r²SCAN+rVV10 run on amorphous silicon oxyfluoride (SiOF) whose F atomic fraction is 7% (represented by Si36F8O68), reaction Si-O + H2 → Si-H + H-O of one molecule with one Si-O bond, single site chosen for a low-energy product: bond length 1.63 Å, Si under attack with 4 O neighbors, departing O with 2 Si neighbors and a bond angle of 123° (remark: the glass is a bond-switching model) finished: theoretical electronic gap of the cell at k = 0 before the gas molecule enters = 6.39 eV, theoretical band gap E_g of the simulation cell (Γ point, pre-reactive complex) = 6.44 eV, theoretical gamma-point energy gap of the simulation cell at the TS geometry = 6.36 eV, theoretical E_g(Γ) of the product cell = 6.28 eV